DFT results

| Compound | Case | Functional | Remark | Result |
|---|---|---|---|---|
| Si(100)-(2×1), with one F on each dimer atom | etch step (*Ge)2(*SiF)SiF → the surface without it + SiF2(g) (SiF2 leaving, with its neighbour's F; Ge in place of two of the site's Si neighbours), 1.18 nm² cell | r2SCAN+rVV10 | the saddle covers only part of the step | ZPE correction to the activation energy -0.08 eV |
| Ir(111) with 1.0×10¹⁴ Cl/cm² on its terrace | etch step *IrCl2 + *Cl → IrCl3(g) (the Ir is an adatom, and takes Cl from the terrace), 1.02 nm² cell | r2SCAN+rVV10 | a structure isn't fully relaxed; other bonds change too | vibrational zero-point correction to ΔE‡, relative to the first structure on the path -0.01 eV |
| otherwise unpassivated Ge(001)-(2×1) | reaction SiH2* → SiH* + H* (decomposition of an adsorbed fragment; the group's H moves to a surface Ge atom that is two bonds from its site) bridging the two atoms of one dimer (Ge and Ge), 2.56 nm² cell | r2SCAN+rVV10 | - | zero-point energy correction to the activation energy -0.11 eV; ΔE_ZPE of the reaction -0.02 eV |
| (0001) LaF3 surface | ligand transfer F* + Hhfac → hfac* + HF, which hands hfac to a top La atom (originally bonded to 9 F), 1.33 nm² cell | r2SCAN+rVV10 | the saddle may be that of another motion | ZPE correction to the activation energy from the adsorbed state -0.06 eV; zero-point vibrational energy correction to the TS energy, with separated reactants as the zero of energy -0.03 eV |
| clean Ge(001)-2×1 | reaction Al (second layer) + Ge (top layer) → Al (top layer) + Ge (second layer) (direct exchange between the top two layers; the two bonded atoms swap places directly, with no adatom or vacancy to help), 2.56 nm² cell | r2SCAN+rVV10 | its electronic state is in doubt | zero-point energy correction to the activation energy -0.04 eV |
| α-quartz SiO2(10-10) with 7.6 vicinal silanols per nm² | etch step (*O)3Si(OH) + HCl(g) → (*O)3SiCl + H2O(g) (HCl replacing OH), 1.31 nm² cell | r2SCAN+rVV10 | - | zero-point energy correction to the barrier relative to the adsorbed reactant 0.08 eV; change in zero-point energy from the separated reactants to the transition state 0.14 eV; ZPE correction to the reactant adsorption energy 0.06 eV; zero-point contribution to ΔE_rxn from separated reactants to separated products 0.03 eV |
| otherwise clean Si(001)-2×1 with one P atom at the nearest like top-layer site not bonded to the site | reaction GeH3* → GeH2* + H* (decomposition of an adsorbed fragment; the group's H moves to a surface Si atom that is three or more bonds from its site, and its Ge atom bonds to a surface P atom that is two bonds from its site) at the two atoms of one dimer (Si-GeH3 and Si-H), 2.36 nm² cell | r2SCAN+rVV10 | a bare dimer is flat rather than buckled in some state; a structure isn't fully relaxed | zero-point energy correction to the activation energy -0.10 eV |
| adsorbate-free InAs(110) | reaction P (adatom) + As (top layer) → P (top layer) + As (adatom) (an adatom's exchange into the top layer), 1.57 nm² cell | r2SCAN+rVV10 | - | zero-point energy correction to the activation energy 0.00 eV; ΔE_ZPE of the reaction 0.00 eV |